Calculated properties

Calculations on LuLaO₃ [P3m1] with LAK (remark: doubtful) yield a directionally averaged hole effective mass (harmonic mean) of 2.173 m0. Calculations on BaCaTi2O6 [P4/mmm] (+0.5% biaxial strain in the (001) plane) with DFT (PBEsol) (remark: doubtful) yield a directionally averaged hole effective mass (harmonic mean) of 1.177 m0. With DFT (PBE), we obtain for ordered Mg₀.₅Zn₀.₅Te [P4̄m2] (+2.4% biaxial strain in (110), no Poisson relaxation) a directionally averaged hole effective mass (harmonic mean) of 0.272 m0, a strain-induced change in total energy of 8.833 meV/atom and an avg. in-plane stress (+ = tension) of 1.813 GPa. Calculations on TaGaBa₂O₆ [P4/mmm] with r2SCAN meta-GGA yield a directionally averaged hole effective mass (harmonic mean) of 1.479 m0. Calculations on Ca3SnI8 [P3m1] with DFT-LDA (remark: doubtful) yield a directionally averaged hole effective mass (harmonic mean) of 1.973 m0. Calculations on CdGe₂I₆ [P3̄m1] ([112̄0]–[11̄00] shear strain: +0.75%) with rev-vdW-DF2 yield a directionally averaged hole effective mass (harmonic mean) of 1.164 m0, a strain-induced change in total energy of 0.098 meV/atom and a σ_shear of 0.102 GPa. With DFT (PBEsol), we obtain for Cr₂MgO₄ [Fd3̄m] (under uniaxial strain of -0.8% in the [111] direction) (remark: not the ground state) a directionally averaged hole effective mass (harmonic mean) of 3.090 m0, a maximum atom-resolved spin moment of 2.835 μB, a strain-induced change in total energy of 0.566 meV/atom and an axial stress under uniaxial loading (tensile positive) of -1.970 GPa. In experiments on unstrained Cr2MgO4 (Fd-3m), the ordered moment is 2.63 μB (for Cr, 4.2 K). Calculations on NbNaO₃ [Amm2] (under uniaxial strain of -1% in the [010] direction) with DFT (PBE) (remark: doubtful) yield a directionally averaged hole effective mass (harmonic mean) of 1.614 m0. Calculations on ordered SnS₁.₅Se₀.₅ [Imm2] with DFT-LDA (remark: doubtful) yield a directionally averaged hole effective mass (harmonic mean) of 0.593 m0. With MS2, we obtain for wurtzite AlSb a directionally averaged hole effective mass (harmonic mean) of 0.260 m0. Experiment gives AlSb (F-43m) a hole mass of 0.39 m_e. With DFT (PBE), we obtain for ordered In₀.₅Al₀.₅P [P3m1] (cell parameters taken from InGaP₂) a directionally averaged hole effective mass (harmonic mean) of 0.271 m0. With PBE+D3(BJ), we obtain for ordered In₀.₅Al₀.₅N [P3m1] (under uniaxial strain of +0.75% in the [11̄00] direction) a directionally averaged hole effective mass (harmonic mean) of 0.443 m0, a strain-induced change in total energy of 0.473 meV/atom and an axial stress under uniaxial loading (tensile positive) of 1.539 GPa. Calculations on NbTaO₅ [P2/m] ((100) plane strained biaxially by +1%) with DFT (PBEsol) yield a directionally averaged hole effective mass (harmonic mean) of 1.774 m0, a strain-induced change in total energy of 2.250 meV/atom and an avg. in-plane stress (+ = tension) of 3.259 GPa. With r2SCAN meta-GGA, we obtain for Zn₆MgO₇ [C2/m] (under uniaxial strain of -1.2% in the [010] direction) (remark: doubtful) a directionally averaged hole effective mass (harmonic mean) of 0.883 m0. Calculations on AuNaC₂N₂ [R3̄] ((0001) plane strained biaxially by +0.5%) with DFT (PBEsol) (remark: doubtful) yield a directionally averaged hole effective mass (harmonic mean) of 0.342 m0. Calculations on a two-dimensional structure of MoS₂ with DFT (PBE) yield a directionally averaged hole effective mass (harmonic mean) of 0.566 m0. Calculations on As₂Se₃ [C2/m] (under uniaxial strain of +2% in the [001] direction) with PBE+D3(BJ) (remark: doubtful: the k-points may have missed a band edge, or a crossing of bands) yield a directionally averaged hole effective mass (harmonic mean) of 0.242 m0. With DFT (PBE), we obtain for HfSc₂CaO₆ [P4/mmm] a directionally averaged hole effective mass (harmonic mean) of 1.010 m0. Calculations on zinc blende CdS with DFT-LDA yield a directionally averaged hole effective mass (harmonic mean) of 0.228 m0. Experimentally, CdS (P63mc) has a hole mass of 0.8 m_e (300 K). Calculations on Mo₂BiCsO₈ [P3̄m1] with r2SCAN meta-GGA (remark: doubtful) yield a directionally averaged hole effective mass (harmonic mean) of 2.065 m0. Calculations on ordered SrHf₀.₅Ti₀.₅O₃ [Amm2] ((001) plane strained biaxially by -1.5%) with BLYP+U (remark: doubtful) yield a directionally averaged hole effective mass (harmonic mean) of 1.530 m0. Calculations on CsPbClBr2 [P4/mmm] with DFT-LDA yield a directionally averaged hole effective mass (harmonic mean) of 0.122 m0. Calculations on ordered Ba₀.₅Sr₀.₅TiO₃ [Fm3̄m] ([001]–[110] shear strain: +1.12%) with DFT (PBE) (remark: doubtful) yield a directionally averaged hole effective mass (harmonic mean) of 1.156 m0. With DFT (PBEsol), we obtain for MgCd2Se3 [P21] (+0.5% uniaxial strain along [010]) (remark: doubtful: it relaxed to a cell whose proportions differ from the given one's by over 8%) a directionally averaged hole effective mass (harmonic mean) of 0.315 m0, a strain-induced change in total energy of 0.091 meV/atom and an axial stress under uniaxial loading (tensile positive) of 0.211 GPa.